Calculated properties

[optPBE-vdW] NaMgLaWO6 in C2/m, point defect Pb_Na, sublattice concentration 1/4 (remark: doubtful: the moment doesn't fit the electron count, so bands are partly filled on this k-mesh): M_tot per cell = 0.782 μB, largest single-site spin moment (m_max) = 0.210 μB